Q: What does r²SCAN give for Zn$_7$P$_{10}$ (zinc phosphide) (Fdd2)?
A: The electron–LO-phonon coupling constant α$_e$ is 0.554, the stabilisation energy of the electron polaron is 11 meV, the conduction-band polaron mass is 0.48 mₑ, the hole polaron coupling constant (Froehlich alpha) is 0.756, the polaron binding energy for holes is 15 meV and the polaron effective mass m$_p$* (holes) is 0.94 mₑ.

Q: What does r2SCAN+rVV10 give for Ag$_2$InGaTe$_4$ (silver indium gallium telluride) (I$\bar{4}$)?
A: The root-mean-square displacement of silver along the c axis at 298 K is 0.177 Å, the square root of the mean-square displacement (MSD) of Ag along an axis normal to c at 298 K is 0.179 Å, the root-mean-square displacement of indium along the c axis at 298 K is 0.128 Å, the square root of the mean-square displacement (MSD) of In along an axis normal to c at 298 K is 0.136 Å, the root-mean-square displacement of gallium along the c axis at 298 K is 0.122 Å and the square root of the mean-square displacement (MSD) of Ga along an axis normal to c at 298 K is 0.128 Å.